At the r2SCAN level, LaHfIr₂Zn [I4̄m2] shows a Hf NQCC (absolute value) of 401 MHz, a highest zero-field quadrupole resonance frequency of the Hf nuclei of 85.9 MHz, an Ir-site V_zz of -23.8 ×10²¹ V/m², an iridium electric field gradient (EFG) asymmetry parameter of 0.51, an Ir NQCC (absolute value) of 470 MHz and a highest zero-field quadrupole resonance frequency of the Ir nuclei of 245 MHz. According to r2SCAN, LaAu2InGa [P4/nmm] has an In NQCC (absolute value) of 2.86 MHz and a highest zero-field quadrupole resonance frequency of the In nuclei of 0.476 MHz. According to r2SCAN, NiPd₈Ga₂ [C2/m] has a Ga NQCC (absolute value) of 15.5 MHz and a highest zero-field quadrupole resonance frequency of the Ga nuclei of 8.47 MHz. According to r2SCAN, Na₆BaHg₂ [P4/mmm] has a Hg NQCC (absolute value) of 100 MHz and a highest zero-field quadrupole resonance frequency of the Hg nuclei of 50.0 MHz. According to r2SCAN, BaAuGe [P6̄m2] has an Au NQCC (absolute value) of 393 MHz and a highest zero-field quadrupole resonance frequency of the Au nuclei of 196 MHz. At the r2SCAN level, double perovskite LiSm₂IrO₆ shows an Ir NQCC (absolute value) of 484 MHz and a highest zero-field quadrupole resonance frequency of the Ir nuclei of 244 MHz. According to r2SCAN, TiTaVIr [Pmmm] has a Ta NQCC (absolute value) of 816 MHz and a highest zero-field quadrupole resonance frequency of the Ta nuclei of 175 MHz. At the r2SCAN+rVV10 level, K2AuCl4 [P4/mmm] shows an Au NQCC (absolute value) of 310 MHz and a highest zero-field quadrupole resonance frequency of the Au nuclei of 155 MHz.